Calculated properties

compound  symmetry  case  functional  remark  result
O<sub>4</sub>SiZr  I4<sub>1</sub>/amd  point defect V<sub>O</sub>, charge +1, spin 1/2, about Cs symmetry, nucleus: O with 1 Si at 1.61 Å and 2 Zr at 2.15 to 2.30 Å, 1.61 Å from the atom with the most spin, mean of 2 alike  hybrid DFT (HSE06)  this charge is never the stable one  a<sub>iso</sub>(¹⁷O) -29.3 MHz; uniaxial hyperfine constant b of the oxygen-17 nucleus (A∥ = a + 2b) -9.06 MHz; C<sub>Q</sub>(¹⁷O) -3.08 MHz; η<sub>Q</sub> 0.68; Voronoi atomic spin population ρ 0.053 electrons; l = 0 projected spin population in the atom's PAW sphere 0.004 electrons
amorphous Al<sub>2</sub>O<sub>3</sub> on an amorphous SiO<sub>2</sub> substrate  -  Al atom (bonded to 5 O at 1.74 to 1.90 Å; 2.5 Å from the defect's centre; 4.8 Å into the amorphous Al2O3 from the interface) at an O vacancy (charge +2; 3.7 Å into the amorphous Al2O3 from the interface) in a stack  r2SCAN ΔSCF on HSE06 geometries  atoms' shifts narrowly missed their lab check; one small model of the interface; includes a wider rearrangement of the stack; the frozen core made Al's shifts 12% off in test molecules  Al 2p CLS vs. mean BE inside defect-free a-Al<sub>2</sub>O<sub>3</sub> 0.94 eV
CoSi<sub>2</sub>  Fm-3m  point defect Ir<sub>i</sub>  RPBE on r2SCAN geometries  not checked against measurements; it pushes an atom of Co off its site  solution energy of Ir relative to bulk Ir -0.65 eV
cubic Y2O3  Ia-3  interstitial Co  DD-RSH-CAM  -  r<sub>min</sub>(Co–O), charge state q = +5 1.81 Å; r<sub>min</sub>(Co–O), charge state q = +4 1.88 Å; r<sub>min</sub>(Co–O), charge state q = +3 1.90 Å; r<sub>min</sub>(Co–O), charge state q = +2 1.93 Å; r<sub>min</sub>(Co–O), charge state q = +1 2.25 Å; r<sub>min</sub>(Co–O), charge state q = 0 1.96 Å
baddeleyite-type HfO<sub>2</sub>  -  Lu<sub>Hf</sub>–Cu<sub>i</sub> pair, charge state -2  DFT (r2SCAN)  -  avg. Bader charge (2 O sites, 1.7 Å from defect center) -1.30 e; Bader charge of one O atom 2.4 Å from the defect center -1.31 e; Bader charge of one O atom 2.6 Å from the defect center -1.37 e; Bader charge of one O atom 2.9 Å from the defect center -1.37 e; Bader charge of one O atom 3.0 Å from the defect center -1.37 e; Bader charge of one Hf atom 3.1 Å from the defect center 2.47 e
gas-phase dissociative ionization e⁻ + SiPhF3 → SiPhF2 + F⁺ + 2 e⁻  -  -  CCSD(T)//ωB97X-D3(BJ)  not checked against measurements  thermodynamic threshold energy at 0 K 24.39 eV
3.1 O per nm² adsorbed on Ge(100)-(2×1) with both atoms of every dimer singly capped by H  -  reaction O(g) → O(surface), surface unit cell of 1.28 nm²  r2SCAN+rVV10  this method missed its lab check on metals; a rebuilt layer, which a real surface needn't reach  coverage-averaged reaction energy, 0 → this coverage -5.50 eV
NZr  Fm-3m  point defect Ir<sub>Zr</sub>, rich limits from the elemental reference phases or the onset of spontaneous vacancy formation, neglecting secondary compound phases  RPBE on r2SCAN geometries  not checked against measurements  dissolution energy of Ir from bulk Ir (Zr-rich) 4.77 eV; dissolution energy of Ir from bulk Ir (N-rich) 2.80 eV
low-density a-InGaZnO<sub>4</sub> (ρ = 5.53 g/cm³)  -  O atom (of a hydroxyl; neighbours In at 2.09 Å (which has 5 O), In at 2.18 Å (5 O); H at 0.968 Å; 0.97 Å from the defect) at interstitial H (charge +1; as a hydroxyl; nearest metals In at 2.5 Å, In at 2.6 Å, Ga at 2.9 Å, In at 3.2 Å and In at 3.5 Å)  HSE06 ΔSCF on r2SCAN geometries  a learned potential made the glass; without the cell's charged background, about 0.2 eV higher per unit of positive charge  core-electron binding energy shift ΔCEBE of O 1s from the O mean in the defect-free film 1.71 eV
reaction in which HO<sub>2</sub>⁻ in water oxidizes the silicon–silicon bond of the Si model cluster SiH(SiH<sub>3</sub>)<sub>2</sub>-SiH<sub>3</sub>  -  6 additional explicit water molecules, 1 M etchant, stepwise oxidation  ωB97M-V/C-PCM//B3LYP-D4  this method missed its lab check  complexation free energy at 25 °C (reactant complex minus separated reactants) 30.3 kJ/mol; first transition-state free energy referenced to the reactants at infinite separation (silicon–oxygen bond formation, 25 °C) 34.8 kJ/mol; relative Gibbs energy of the intermediate (bond unbroken, 25 °C, separated reactants = 0) 19.5 kJ/mol; Gibbs energy of the second transition state relative to the separated reactants, 2 Si-O bonds form, Si-Si breaks and O-O breaks, 25 °C 55.7 kJ/mol; ΔG<sub>PC</sub> relative to isolated reactants (T = 25 °C) -481.0 kJ/mol
hydroxylated α-Al<sub>2</sub>O<sub>3</sub>(0001) (15.3 bridging OH nm⁻²)  -  reaction O-H* + O-Sn(OH)3* → (O)2Sn(OH)2* + H2O (condensation; following O-H* + SnCl4 → O-SnCl3* + HCl and then O-SnCl3* + H2O → O-SnCl2(OH)* + HCl and then O-SnCl2(OH)* + H2O → O-SnCl(OH)2* + HCl and then O-SnCl(OH)2* + H2O → O-Sn(OH)3* + HCl; the grafted Sn is bonded to one O and two OH of the surface), 1.37 nm² surface cell  r2SCAN+rVV10  charges from the smooth valence density  q<sub>Bader</sub>(reacting Sn) at the TS 2.54 e
4H-CSi  -  B<sub>Si</sub>–Mg<sub>Si</sub> pair, on two quasi-cubic Si lattice sites, total spin moment 2 μB in the -1 charge state and 1 μB in the -2 charge state  DD-r2SCAN  the spin is unsure; such values missed their lab check  photoluminescence linewidth at 0 K for recombination of a conduction-band electron with the defect in charge state -1 0.42 eV; PL FWHM (0 K, hole capture, initial charge -2) 0.35 eV
reaction AlH(CH3)2* → AlH(CH3)* + CH3* on Al/Sc-terminated Al3Sc(111) precovered with 2.5 (MeCp) per nm²  -  2.03 nm² surface supercell  rev-vdW-DF2  this method missed its lab check on clean surfaces' barriers; the surface itself rearranges; may include a further rebuilding of the surface; the clean surface's cell may differ in width  transition-state energy relative to that on the clean surface, both referenced to the gas phase 0.50 eV
adsorbate-free Rh(111)  -  F atom (in F5W; bonded to W; F-W 1.89 Å) of the adsorbed product of the step WF6 → WF5* + F*, at a coverage of 1.01/nm²  r2SCAN on r2SCAN+rVV10 geometries  the product may have lower forms  F Bader charge (ground state) -0.59 e
AlN  -  point defect Os<sub>Al</sub>, charge +3, spin 1, about C3v symmetry, nucleus: Al with 4 N at 1.85 to 2.00 Å, 3.21 Å from the atom with the most spin, mean of 6 alike  hybrid DFT (HSE06)  the isotropic part lacks core polarization  smallest-magnitude principal component of A(²⁷Al) 4.40 MHz; principal ²⁷Al hyperfine coupling of second-largest magnitude 4.64 MHz; ²⁷Al principal hyperfine constant A<sub>ii</sub> (largest in magnitude) 8.66 MHz
amorphous Si<sub>44</sub>O<sub>66</sub> (SiOₓ, x = 1.5)  -  reaction Si-Si + HCl → Si-Cl + H-Si of one molecule with one Si-Si bond, at one 2.42 Å bond picked for a low product, with the attacked Si bonded to 2 O and 2 Si, and the leaving Si to 2 O and 2 Si at angles of 102°, 111° and 117° to the bond, at the transition state  r2SCAN+rVV10  the glass is a bond-switching model; other bonds change too; the highest of 3 saddles  q<sub>Bader</sub>(attacked Si) 2.10 e; AIM charge on the departing silicon atom 1.71 e; q<sub>Bader</sub>(Cl of the molecule) -0.75 e; Bader charge of the transferred hydrogen -0.73 e
NNb  P-6m2  F diffusing interstitially, top of the minimum-energy path for diffusion along [001], 3 N and 6 Nb in the coordination shell of F  DFT (r2SCAN)  rough, from a coarse k-mesh  defect relaxation volume 8.6 Å3
amorphous mixed oxide of indium, gallium and zinc in the atomic proportions 1:3:6  -  Zn atom (neighbours O at 1.98, 2.03, 2.13 and 2.39 Å; H at 1.69 Å; nearest metal Zn at 2.84 Å; 1.69 Å from the defect) at interstitial H (charge -1; as H on metal; nearest metals Zn at 1.7 Å, Zn at 1.9 Å, Zn at 2.0 Å, Zn at 3.1 Å and Zn at 3.4 Å)  r2SCAN ΔSCF  not checked against measurements; a learned potential made the glass; usually not the lowest form at this charge; includes a lasting rearrangement of the glass; without the cell's charged background, about 0.2 eV higher per unit of positive charge  core-electron binding energy shift ΔCEBE of Zn 2p from the Zn mean in the defect-free film 0.35 eV
the first intermediate in the aqueous cleavage of the Si-Si bond of Si(OH)-Si at a corner of a ten-atom cage cut from silicon and capped with H, as on a (111) face (a cluster model of silicon) by NH2O⁻  -  3 further explicit waters, etchant at 1 mol/L, associative path; at this point: adduct  B3LYP-D4/C-PCM  -  internuclear distance of the scissile Si–Si bond to the leaving group 2.496 Å
hexagonal La<sub>2</sub>O<sub>3</sub>  P-3m1  Hf<sub>La</sub>–Sr<sub>La</sub> pair, q = 0, 4-fold coordinated O site, host O–La bond lengths 2.37–2.45 Å  DFT (r2SCAN)  -  Bader charge of one La atom 3.1 Å from the defect center 2.08 e; Bader charge of one O atom 3.5 Å from the defect center -1.42 e; Bader charge of one La atom 3.6 Å from the defect center 2.08 e; avg. Bader charge (2 O sites, 3.9 Å from defect center) -1.40 e; Bader charge of one La atom 4.6 Å from the defect center 2.08 e; Bader charge of one La atom 4.7 Å from the defect center 2.09 e
inward diffusion of F at the Al-terminated gamma-TiAl(110) surface  -  indices of the four-atom cell, the most weakly bound atom of an adsorbed layer of 10.2 F atoms/nm² (7 per cell), with the others left on the surface, from its most stable site on the surface to that up to 2.15 Å deep  BEEF-vdW on rescaled rev-vdW-DF2 geometries  not checked against measurements; a lower route may have been missed  overall barrier height excluding zero-point energy 2.54 eV
gas-phase dissociative electron attachment e⁻ + Ti(NHMe)(NMe2)3 → Ti(NMe2)3 + NHMe⁻  -  -  B2GP-PLYP-D3(BJ)//ωB97X-D3(BJ)  not checked against measurements  thermodynamic threshold energy at 0 K 3.43 eV
V_N + H near the Al<sub>2</sub>SiO<sub>5</sub>/GaN(0001) interface  -  depth 1.5 Å in the GaN, Ga-polar (0001) face against Al<sub>2</sub>SiO<sub>5</sub>, interface 1  DFT (r2SCAN)  one site in one model; includes a wider rearrangement of the stack; its depth differs with its charge; not checked against measurements  dissociation energy for release of a free H atom, defect charge q = -1 in both initial and final states 2.03 eV
the reaction Ir(acac)(CO)2* → Ir(CO)2* + acac* on Ir(111) precovered with 23.0 B per nm²  -  1.61 nm² cell, acac: acetylacetonate  harmonic transition-state theory on optB88-vdW//rev-vdW-DF2  the same calculation in rev-vdW-DF2 missed its lab check on clean surfaces' barriers; the layer has a lower arrangement that the search missed; the search may have missed a lower arrangement of the layer; DFT didn't follow the whole path; may be too fast, as any rise to the separated fragments isn't counted  lg(k<sub>fwd</sub>/s⁻¹) at 200 °C 7.0; lg(k<sub>fwd</sub>/s⁻¹) at 300 °C 8.2; lg(k<sub>fwd</sub>/s⁻¹) at 400 °C 9.1; log10 of the reactive uptake coefficient per gas-surface collision at T = 300 °C 0.0